- W2ScLuN6 (Pc): r2SCAN, of the electrons alone, at long wavelengths refractive index anisotropy (Δn) 0.181, refraction index 3.491
- Ru2KP2 (I4/mmm): r2SCAN highest Γ-point phonon frequency without LO–TO splitting 379 cm⁻¹, frequency of the lowest-lying optical mode 95 cm⁻¹, vibrational frequency of potassium moving in phase with its own copies 103 cm⁻¹
- BiLi2SeBr3 (R3m): HSE06 theoretical electronic band gap 2.1 eV
- VTl2LiO4 (Cmc2_1): r2SCAN+rVV10 V/N 16 A^3/atom
- CaI3SCN (Pmn2_1): r2SCAN+rVV10 heat of formation -0.6 eV/atom
- Ba2PdZn (Amm2): PBEsol Allen–Dynes logarithmic average frequency 6.9 meV, λ⟨ω²⟩ 28 meV²
- Ga2ZnSiN4 (I-42m): r2SCAN V/N 11 A^3/atom
- KNbB2O6 (Pmn21): r2SCAN+rVV10 (remark: without LO-TO splitting) highest Γ-point phonon frequency 1506 cm⁻¹